crystal; symmetry; system; functional; remark; result; experimental value
TiAu2Sn; P4/mmm; -; GGA-PBEsol; -; phonon-limited resistivity at 300 K 30 μΩ cm; -
LaCuNiGe2; I-4m2, No. 119; fixed LaCuAuGe2 cell; GGA-PBEsol; -; resistivity times mean free path, ρλ (along c) 10.53 10⁻¹⁶ Ω m²; -
Hf2ZrRh6Ga3; Immm; -; PET-MAD-S 1.6 (machine-learned potential); -; "transverse speed of sound in a polycrystal 2.371 km/s; elastic Debye temperature 318.2 K"; -
CaAl2Bi2; R-3m, No. 166; -; r²SCAN; -; formation energy -0.3 eV per atom; -
Rb2ZnCl4 (rubidium tetrachlorozincate); I4/mmm, No. 139; -; GGA-PBEsol; -; "lowest optical phonon at the zone centre (negative if imaginary) 54.50 cm⁻¹; mean electronic relative permittivity 2.999; long-wavelength refractive index (mean over directions) 1.732; birefringence (extraordinary less ordinary index) -0.052"; -
ScInN2; Pmn21; -; r²SCAN; -; hole mass (harmonic mean over directions) 1.083 m_e; -
ScAl3C3; P63/mmc, No. 194; -; HSE; -; calculated band gap 0.7 eV; -
CaZnGa2Al; I-4m2, No. 119; under biaxial strain of -1.5% in the (001) plane; BLYP; -; volume 20 Å³ per atom; -
FePt3; P4/mmm, No. 123; -; GGA-PBEsol; -; "lattice constant a 3.868 Å; lattice constant c 3.826 Å; density 18.59 g/cm³; mean distance to the nearest neighbour 2.720 Å"; FePt3 (isoferroplatinum, Pm-3m): density 18.42 g/cm³ (calculated from X-ray cell)
SrLaCo2N2; P-4m2, No. 115; -; r²SCAN; doubtful: a missing or small moment may come from starting with too little spin, or none; "density 6.317 g/cm³; mean distance to the nearest neighbour 2.062 Å; lattice constant a 3.560 Å; lattice constant c 7.726 Å; mean distance from the Co site to its 2 nearest neighbours 1.780 Å"; -
Pb5Se4Te; R-3m, No. 166; at 8 GPa; GFN1-xTB (tight binding); -; lowest optical phonon at the zone centre (negative if imaginary) 41.63 cm⁻¹; -
Li2BaCaP2; P-3m1, No. 164; -; MACE-MPA-0 (machine-learned potential); -; formation energy -1.0 eV per atom; -
TaNb3Mo4; Pmmm, No. 47; -; WC; doubtful: it includes the strain energy of another functional's geometry; formation energy -0.1 eV per atom; -
LuTiSn; P4/nmm; -; GGA-PBEsol; -; resistivity times mean free path, ρλ (along c) 45.85 10⁻¹⁶ Ω m²; -
ScIn3O6; P-6m2, No. 187; -; r²SCAN; -; hole mass (harmonic mean over directions) 1.621 m_e; -
La2AgAuIn2Ga4; C2; +1.6% biaxial strain in the (001) plane, other dimensions held; r²SCAN; -; lowest optical phonon at the zone centre (negative if imaginary) 42.10 cm⁻¹; -
In2Si2O7 (indium disilicate); C2/m, No. 12; ε_[010] = -1.6%, uniaxial; G0W0+BSE; -; refractive index at 589 nm with excitons 1.843; -
LuBiV2O8; I-4m2, No. 119; -; PET-OMAD-S (machine-learned potential); -; bulk modulus 123 GPa; -
Hf2Zr2CN3; P4/mmm, No. 123; fixed Hf2Nb2CN3 cell; r2SCAN-L; -; calculated band gap 0.0 eV; -
FePt2Zn; P4/mmm, No. 123; -; GGA-PBEsol; -; lowest optical phonon at the zone centre (negative if imaginary) 82.54 cm⁻¹; -
In4Sn3GeBi4; Cm, No. 8; -; GGA-PBEsol; -; "mean distance from Sn to its 12 nearest neighbours 3.387 Å; mean distance from Ge to its 12 nearest neighbours 3.339 Å"; -
RbFeF6; R-3m, No. 166; -; r²SCAN; -; lowest optical phonon at the zone centre (negative if imaginary) -40.38 cm⁻¹; -
AgMg2GaSe4; I-42m, No. 121; -; GGA-PBEsol; -; "lowest optical phonon at the zone centre (negative if imaginary) 42.38 cm⁻¹; mean electronic relative permittivity 6.529; long-wavelength refractive index (mean over directions) 2.555"; -
Y2RhSi2; P4/mbm, No. 127; -; GGA-PBEsol; -; volume 19 Å³ per atom; -
PoAlGaO4; I-4m2, No. 119; -; r²SCAN; -; "density 4.632 g/cm³; mean distance to the nearest neighbour 1.862 Å; lattice constant a 7.099 Å; lattice constant c 5.260 Å; mean distance from the O site to its 2 nearest neighbours 1.815 Å"; -
MoAl5; P6322, No. 182; -; HSE; doubtful: it includes the strain energy of another functional's geometry; formation energy -0.3 eV per atom; -
Ti2AuC MAX phase; -; -; PET-OMAD-S (machine-learned potential); -; lowest optical phonon at the zone centre (negative if imaginary) 55.59 cm⁻¹; -
Al5N2As3; Imm2, No. 44; -; r²SCAN; -; formation energy -0.7 eV per atom; -
MnIrCo4; F-43m, No. 216; -; vdW-DF-cx; -; "density of states within about 0.2 eV of the Fermi level 0.950 states/eV per atom; spin polarisation near the Fermi level -59.16 %; largest spin moment on one atom 3.330 μB"; -
LaOs2Al2B; P4/mmm, No. 123; -; BLYP; -; volume 18 Å³ per atom; -
Ir3Zn; P-6m2, No. 187; -; RPA@PBEsol; doubtful: it includes the strain energy of another functional's geometry; formation energy 0.0 eV per atom; -
V4I3Br5; Cm, No. 8; -; LDA+U; "not the ground state; doubtful"; hole mass (harmonic mean over directions) 3.687 m_e; -